sublimation Al3(CH2SiMe3)6H3(s) → Al3(CH2SiMe3)6H3(g) (CH2SiMe3 has SMILES C[Si](C)(C)[CH2-]), molecular crystal, space group P21/c, 4 formula units per primitive cell, an ordered model of a disordered crystal / r²SCAN+rVV10//rev-vdW-DF2 (remark: the same calculation in rev-vdW-DF2 missed its lab check on differences between like compounds) / energy of sublimation in the static-lattice approximation: 160.3 kJ mol⁻¹ / enthalpy of sublimation at 298 K, estimated as the static sublimation energy minus 2RT: 155.4 kJ mol⁻¹
sublimation 1/2 Ga2(NHtBu)2(NMe2)4(s) → GaC8H22N3(g), molecular crystal, space group P21/c, 2 formula units per primitive cell, hypothetical packing copied from the Al analogue / rev-vdW-DF2 (remark: this method missed its lab check on differences between like compounds; this functional's sublimation energies depend on the pseudopotentials) / energy of sublimation in the static-lattice approximation: 162.7 kJ mol⁻¹ / enthalpy of sublimation at 298 K, estimated as the static sublimation energy minus 2RT: 157.7 kJ mol⁻¹
solid Cr(C12H20N)2 (C12H20N has SMILES CC(C)(C)c1ccc(C(C)(C)C)[n-]1), molecular crystal, space group P-421c, 4 formula units per primitive cell / r²SCAN+rVV10//rev-vdW-DF2 (remark: the same calculation in rev-vdW-DF2 missed its lab check on differences between like compounds) / energy of sublimation in the static-lattice approximation: 136.5 kJ mol⁻¹ / enthalpy of sublimation at 298 K, estimated as the static sublimation energy minus 2RT: 131.6 kJ mol⁻¹
solid Cr(C10H9)2 (C10H9 has SMILES Cc1cc2cccc[c-]2c1), molecular crystal, space group P21/c, 2 formula units per primitive cell / rev-vdW-DF2 (remark: this method missed its lab check on differences between like compounds; this functional's sublimation energies depend on the pseudopotentials) / energy of sublimation in the static-lattice approximation: 120.9 kJ mol⁻¹ / solid-to-gas enthalpy change at 298 K: 116.0 kJ mol⁻¹ / negative of the intermolecular contribution to the lattice energy (−U_inter): 122.8 kJ mol⁻¹ / energy of the gas-phase optimised molecule relative to the isolated molecule in its crystal conformation: -1.9 kJ mol⁻¹
solid Mg(C9H15BN)2 (C9H15BN has SMILES CC1=CB(N(C)C)C=C(C)[CH-]1), molecular crystal, space group P21/c, 2 formula units per primitive cell / r²SCAN+rVV10//rev-vdW-DF2 (remark: the same calculation in rev-vdW-DF2 missed its lab check on differences between like compounds) / energy of sublimation in the static-lattice approximation: 135.4 kJ mol⁻¹ / solid-to-gas enthalpy change at 298 K: 130.5 kJ mol⁻¹
sublimation 1/2 Al2(C11H21N3Si2)2(Me)2(s) → AlC12H24N3Si2(g) (C11H21N3Si2 has SMILES C[Si](C)(C)N=c1cccc([N-][Si](C)(C)C)[n-]1), molecular crystal, space group P21/c, 4 formula units per primitive cell / r²SCAN-D4//rev-vdW-DF2 (remark: the same calculation in rev-vdW-DF2 missed its lab check on differences between like compounds) / energy of sublimation in the static-lattice approximation: 332.9 kJ mol⁻¹ / enthalpy of sublimation at 298 K, estimated as the static sublimation energy minus 2RT: 328.0 kJ mol⁻¹
sublimation of 2 mol of solid HgI₂ to 1 mol of gaseous Hg₂I₄, layered structure, space group P42/nmc, 2 formula units per primitive cell / r²SCAN-D4//rev-vdW-DF2 (remark: the same calculation in rev-vdW-DF2 missed its lab check on differences between like compounds; the volume may be wrong, to judge by measurements) / energy of sublimation in the static-lattice approximation: 130.9 kJ mol⁻¹ / solid-to-gas enthalpy change at 298 K: 125.9 kJ mol⁻¹
solid FeMn(acac)3(hfac)2, molecular crystal, space group P-1, 2 formula units per primitive cell, an ordered model of a disordered crystal / r²SCAN+rVV10//rev-vdW-DF2 (remark: the same calculation in rev-vdW-DF2 missed its lab check on differences between like compounds) / energy of sublimation in the static-lattice approximation: 191.1 kJ mol⁻¹ / enthalpy of sublimation at 298 K, estimated as the static sublimation energy minus 2RT: 186.1 kJ mol⁻¹
solid C12H24B2O4 (SMILES CC1(C)OB(B2OC(C)(C)C(C)(C)O2)OC1(C)C), molecular crystal, space group P21/c, 2 formula units per primitive cell, an ordered model of a disordered crystal / r²SCAN-D4//rev-vdW-DF2 (remark: the same calculation in rev-vdW-DF2 missed its lab check on differences between like compounds) / energy of sublimation in the static-lattice approximation: 98.3 kJ mol⁻¹ / solid-to-gas enthalpy change at 298 K: 94.1 kJ mol⁻¹ / D4 dispersion correction to the static sublimation energy: 62.1 kJ mol⁻¹
solid Ru(C9H15N2Si)2(cod) (C9H15N2Si has SMILES Cc1cc[n-]c(=N[Si](C)(C)C)c1), molecular crystal, space group C2/c, 4 formula units per primitive cell / PBE0-D4//rev-vdW-DF2 (remark: the same calculation in rev-vdW-DF2 missed its lab check on differences between like compounds) / energy of sublimation in the static-lattice approximation: 141.5 kJ mol⁻¹ / enthalpy of sublimation at 298 K, estimated as the static sublimation energy minus 2RT: 136.5 kJ mol⁻¹ / D4 dispersion correction to the static sublimation energy: 175.4 kJ mol⁻¹
solid Fe(C5H4Br)(C5H5) (C5H4Br has SMILES Brc1ccc[cH-]1), molecular crystal, space group P21/c, 8 formula units per primitive cell / r²SCAN+rVV10//rev-vdW-DF2 (remark: the same calculation in rev-vdW-DF2 missed its lab check on differences between like compounds) / energy of sublimation in the static-lattice approximation: 91.7 kJ mol⁻¹ / enthalpy of sublimation at 298 K, estimated as the static sublimation energy minus 2RT: 86.8 kJ mol⁻¹
solid Fe(C5H4Cl)2 (C5H4Cl has SMILES Clc1cc[cH-]c1), molecular crystal, space group C2/c, 2 formula units per primitive cell / r²SCAN-D4//rev-vdW-DF2 (remark: the same calculation in rev-vdW-DF2 missed its lab check on differences between like compounds) / energy of sublimation in the static-lattice approximation: 89.6 kJ mol⁻¹ / solid-to-gas enthalpy change at 298 K: 84.1 kJ mol⁻¹ / D4 dispersion correction to the static sublimation energy: 54.6 kJ mol⁻¹